Calculated properties

r2SCAN+rVV10 predicts that Ir4GeSi [P4/mmm] has a volume of 15.1 Å³ per atom.
hybrid DFT (HSE06) gives Ba2SnS4 [Ama2] a formation energy of -1.60 eV per atom.
DFT (r2SCAN) predicts that CaN6 [Fddd] has a highest zone-centre vibration of the computed cell of 2190 cm⁻¹.
hybrid DFT (HSE06) predicts that SrY2Al9 [R-3m] (in the LaY2Al9 lattice) has a calculated band gap of 0.00 eV.
GFN1-xTB (tight binding) predicts that Al4PAs2Sb [I-42m] (+2% uniaxial deformation along [100]) has a volume of 22.4 Å³ per atom.
r2SCAN+D3(BJ) gives Hf3PtSe8 [P-3m1] ((0001) biaxial strain, ε = +0.8%) a lattice constant a of 3.767 Å, a lattice constant c of 23.99 Å, a density of 7.673 g/cm³, a mean distance to the nearest neighbour of 2.634 Å, a shortest distance from Pt to its first shell of neighbours of 2.522 Å and a longest distance from Pt to its first shell of neighbours of 2.522 Å.
SevenNet-l3i5+D3(BJ) (machine-learned potential) gives SrNbNO2 [I4cm] (-0.5% uniaxial deformation along [110]) an energy relative to the unstrained cell of 0.218 meV/atom and a uniaxial stress, positive in tension of -1.035 GPa.
DFT (LDA) predicts that CaZn2SnSi [I-4m2] has a density of states within about 0.2 eV of the Fermi level of 0.162 states/eV per atom.